Within HSE06, an N dangling bond (backed by two Al and one Ga) with added F near the interface of SiO2 on the polar faces of Al0.25Ga0.75N (1.0 Å into the Al0.25Ga0.75N from interface 2, the N face, (000-1), of Al0.25Ga0.75N against SiO2) (remark: one site in one model; the site was built around H, so may be tight; a lower structure may be missing; the passivant doesn't stay bonded at the defect; the defect moves or rebonds away from this site; not checked against measurements) is found to have an E_bind(F) w.r.t. F_i 4.8 Å into Al0.25Ga0.75N, positive if bound, E_F at CBM(Al0.25Ga0.75N) of 0.52 eV.